First-principles data

Calculations on an In atom (bonded to 5 O; 3.75 Å from the defect) at an O vacancy (charge 0; the missing O was bonded to 2 In and 1 Zn; nearest metals Zn at 1.7 Å, In at 2.1 Å, In at 2.5 Å, Zn at 2.7 Å and In at 3.0 Å) in amorphous In-Zn oxide (In:Zn = 5:1) with LAK on r²SCAN geometries (remark: such values missed their lab check, which had only other elements; a learned potential made the glass; it may ionize in a larger cell) yield a ¹¹⁵In quadrupole coupling C_Q (eQV_zz/h) of 229 MHz.
Calculations on the ligand transfer F* + BBr3 → Br* + BFBr2, which hands Br to a top La atom (originally bonded to 9 F) on (0001) surface of LaF3 (1.33 nm² cell) with transition-state theory on r²SCAN+rVV10 (remark: this method missed its lab check on barriers; a lower path may exist) yield a log10 k_ads→TS (s⁻¹) at 150 °C, adsorbed state as reactant of 5.1, a log10 k_ads→TS (s⁻¹) at 250 °C, adsorbed state as reactant of 6.6 and a log10 k_ads→TS (s⁻¹) at 350 °C, adsorbed state as reactant of 7.6.
Calculations on As substituting for Al in corundum (Al2O3) (net spin 1 μB at charge -1 and 0 μB at charge -2) with HISS (remark: this method missed its lab check) yield a (2-/-) defect level above the top of the valence band of 7.01 eV and a (2-/-) defect level below the bottom of the conduction band of 2.44 eV.
Calculations on 2H-WS2 (P63/mmc) with Sb on 2.08% of the S sites (7.7×10²⁰ cm⁻³) (bulk layered crystal, periodic array of neutral dopants, at the undoped r2SCAN+rVV10 lattice, no spin-orbit coupling) with HSE06 on r²SCAN+rVV10 geometries (remark: not checked against measurements) yield a ΔE_C on doping, lowest sublevel of the split edge of -0.006 eV, an unfolding weight of the lowest-energy CBM sublevel of 88 %, a shift of the second-lowest split CBM level upon doping of 0.117 eV and a spectral weight of the first excited sublevel of the split conduction band minimum (CBM) of 9 %.
With harmonic transition-state theory on optB88-vdW//rev-vdW-DF2, we obtain for the dissociation of adsorbed SiH2I2 into adsorbed SiH2I and I on the O-covered, Si-terminated Mo3Si(110) surface (17.0 O nm⁻²) (1.35 nm² cell) (remark: the same calculation in rev-vdW-DF2 missed its lab check on clean surfaces' barriers; the layer has a lower arrangement that the search missed; the surface itself rearranges; counts from the reactant's rearranged layer; the top may be too high, as its layer is in a higher form than the reactant's; the search may have missed a lower arrangement of the layer; may include a further rebuilding of the surface; any barrier to entering the layer is left out; only an estimate, as no saddle converged) a log10 of the unblocked reaction probability per gas-surface encounter at 300 °C (no blocking by the layer) of -3.3.
With HSE, we obtain for a complex of Ca substituting for Y and Hf substituting for Y in cubic Y2O3 in Ia-3 (charge +1, spin 1/2, on the Y site with 6 O at a mean 2.28 Å and the Y site with 6 O at a mean 2.28 Å, about C1 symmetry, nucleus: O with 4 Y at 2.26 to 2.35 Å, 2.83 Å from the atom with the most spin) a ¹⁷O A-tensor eigenvalue of smallest magnitude of 3.21 MHz, a ¹⁷O principal hyperfine coupling constant (middle by magnitude) of 3.30 MHz, a ¹⁷O A-tensor eigenvalue of largest magnitude of -32.2 MHz and a core-polarization contribution to the ¹⁷O isotropic hyperfine coupling constant of 10.1 MHz.
Calculations on an ordered alloy with W on 1 of 8 Ti sites in TiN in Fm-3m (neutral Ti7WN8 cell of symmetry Fm-3m, in tension along [100], other stresses relaxed) with r²SCAN yield an ε_trans (⊥ load, ⊥ [010]) at ε_axial = +1% of -0.2 %, an ε_trans (⊥ load, ⊥ [010]) at ε_axial = +2.5% of -0.4 %, an ε_trans (⊥ load, ⊥ [010]) at ε_axial = +5% of -0.8 %, an ε_trans (⊥ load, ⊥ [010]) at ε_axial = +7.5% of -1.1 %, an ε_trans (⊥ load, ⊥ [010]) at ε_axial = +10% of -1.5 % and an ε_trans (⊥ load, ⊥ [010]) at ε_axial = +12.5% of -1.8 %.
With optB88-vdW//rev-vdW-DF2, we obtain for cyclo[CH2CH2CH2CH2CH] adsorbed on Si/Ti-terminated C54-TiSi2(131) (axes a < b < c) (remark: the same calculation in rev-vdW-DF2 missed its lab check) a formation energy referenced to gas-phase CH4 and H2 of 3.04 eV.